Simulation summary

We ran SevenNet-l3i5 (machine-learned potential) on In substituting for Nb in Heusler NbCo2Al (space group Fm-3m) (1 in 8) and found that its substitutional energy is 0.91 eV.
When Si_P (site 1 of 5) in trigonal Ga5AlP5As (space group P3m1) (on 1 of 15 sublattice sites) is calculated with r²SCAN+D3(BJ)-ATM, the substitutional energy is 1.93 eV.
When Ni_Co (site 1 of 3) in monoclinic UCo3 (space group C2/m) (on 1 of 27 sublattice sites) is calculated with PET-OMat-S (machine-learned potential), the substitutional energy is -0.01 eV.
We ran r²SCAN+SOC on Hf_Ti in tetragonal TiTa4Mo5 (space group P4/mmm) (on 1 of 4 sublattice sites) (remark: doubtful: it includes the strain energy of another functional's geometry) and found that its substitutional energy is 0.20 eV.
We ran r²SCAN+rVV10 on Mn substituting for Ni (site 1 of 2) in FePdNi6 (space group P-6m2) (1 in 18) (remark: doubtful: it includes the strain energy of another functional's geometry) and found that its substitutional energy is -0.59 eV.
We ran r²SCAN+D4 on Si_Al (5-fold site) in tetragonal BaAl4 (space group I4/mmm) ((001)-oriented, in-plane biaxial strain of -1.5%, 1 of 20 sites doped) (remark: doubtful: it includes the strain energy of another functional's geometry) and found that its substitutional energy is 0.00 eV.
When Sb_Se (site 1 of 2) in monoclinic Hf5S6Se4 (space group C2/m) (on 1 of 12 sublattice sites) is calculated with DFT-PBEsol (remark: doubtful: it includes the strain energy of another functional's geometry), the substitutional energy is 2.62 eV.
When Tl_Ga in tetragonal La2Au4GaGe3 (space group P-4m2) (on 1 of 4 sublattice sites) is calculated with r²SCAN+SOC (remark: doubtful: it includes the strain energy of another functional's geometry), the substitutional energy is 1.02 eV.
We ran r²SCAN+rVV10 on Fe_Ti in cubic Ti3Sn (space group Pm-3m) (on 1 of 24 sublattice sites) (remark: doubtful: it includes the strain energy of another functional's geometry) and found that its substitutional energy is -0.03 eV.
We ran DFT (LDA) on Ti_In (site 1 of 4) in rhombohedral In4Al3PAs6 (space group R3m) (on 1 of 12 sublattice sites) (remark: doubtful: it includes the strain energy of another functional's geometry) and found that its substitutional energy is 0.34 eV.
When Se_N (site 2 of 3) in rhombohedral Hf3Zr4N7 (space group R3) (on 1 of 14 sublattice sites) is calculated with DFT-r2SCAN (remark: doubtful), the substitutional energy is 4.41 eV.
When Sn substituting for Ge (8-fold site) in Pd25Ge9 (space group P-3) (1 in 9) is calculated with PET-MAD-S 1.6 (machine-learned potential), the substitutional energy is 0.18 eV.
When La_Mg (site 1 of 2) in monoclinic MgCd2ZnO4 (space group Cm) (on 1 of 4 sublattice sites) is calculated with PBEsol+D3(BJ) (remark: doubtful: it includes the strain energy of another functional's geometry), the substitutional energy is -1.80 eV.
We ran rVV10 on F_S (next to 1 Mo and 2 Nb) in orthorhombic NbMo2ReS8 (space group Pmm2) (on 1 of 16 sublattice sites) and found that its substitutional energy is -2.01 eV.
We ran DFT-PBEsol on Ge substituting for As in Ga3AlP2As2 (space group Amm2) (1 in 8) and found that its substitutional energy is 1.38 eV.
When Au_Zn in hexagonal CaZn2Ga3 (space group P6/mmm) (on 1 of 12 sublattice sites) is calculated with DFT-PBEsol, the substitutional energy is -0.70 eV.
When P substituting for S (site 3 of 3) in Zn6S5Te (space group R3) (1 in 20) is calculated with PET-OMat-S (machine-learned potential), the substitutional energy is 1.54 eV.
We ran DFT-PBEsol on Ba_Cs in trigonal CsRb3K2As2 (space group P3m1) (on 1 of 4 sublattice sites) and found that its substitutional energy is -0.51 eV.
We ran DFT-HSE06 on Cl substituting for Te in Cd4S3Te (space group Cm) (1 in 4) and found that its substitutional energy is 0.16 eV.
When Al_Ga in tetragonal BaRh2GaAs (space group I4mm) (on 1 of 5 sublattice sites) is calculated with DFT-PBEsol, the substitutional energy is 0.03 eV.
We ran SG4 on Zn substituting for Au in delta-AuSn (space group P63/mmc) (1 in 16) (remark: doubtful: it includes the strain energy of another functional's geometry) and found that its substitutional energy is 0.29 eV.
We ran MACE-MPA-0+D3(BJ) (machine-learned potential) on Zn substituting for Al (site 2 of 3) in ScGa3Al3N7 (space group Cm) (1 in 9) and found that its substitutional energy is 3.43 eV.
When Au_Ni in monoclinic Ti3Ni4Ge2Si2 (space group C2/m) (on 1 of 12 sublattice sites) is calculated with DFT-r2SCAN, the substitutional energy is 1.68 eV.
We ran r²SCAN+D3(BJ) on vanadium substituting for platinum in trigonal Zr2PtS6 (space group P-3m1) (on 1 of 4 sublattice sites) and found that its substitutional energy is -0.66 eV.
We ran DFT-PBEsol on Lu_Ta (6-fold site) in epsilon-TaN (space group P-62m) (on 1 of 18 sublattice sites) and found that its substitutional energy is -0.67 eV.
When Ta_Sc (next to 3 C) in rhombohedral Sc8C3O (space group R-3m) (on 1 of 16 sublattice sites) is calculated with PET-OMAD-S (machine-learned potential), the substitutional energy is -0.26 eV.
We ran DFT (LDA) on S substituting for O (site 4 of 8) in Mg3Cd2Zn3O8 (space group Cm) (1 in 16) (remark: doubtful: it includes the strain energy of another functional's geometry) and found that its substitutional energy is 3.51 eV.
When Na_Mg (site 1 of 2) in trigonal Mg2SiO4 (space group P-3m1) (on 1 of 12 sublattice sites) is calculated with r²SCAN+rVV10, the substitutional energy is 4.74 eV.
When P_N in hexagonal Ti4SnSiN2 (space group P-6m2) (on 1 of 8 sublattice sites) is calculated with vdW-DF3-opt1 (remark: doubtful: it includes the strain energy of another functional's geometry), the substitutional energy is 3.07 eV.
We ran DFT-r2SCAN on Ga_Ge in rhombohedral BaB2GeO6 (space group R-3) (on 1 of 7 sublattice sites) and found that its substitutional energy is 1.60 eV.
We ran PET-OMat-S (machine-learned potential) on Co_Pd in orthorhombic NbPdSi (space group Pnma) (on 1 of 8 sublattice sites) and found that its substitutional energy is 0.15 eV.
We ran r²SCAN+SOC on Te_Se in tetragonal Ti5Se4 (space group I4/m) (on 1 of 12 sublattice sites) (remark: doubtful: it includes the strain energy of another functional's geometry) and found that its substitutional energy is 1.10 eV.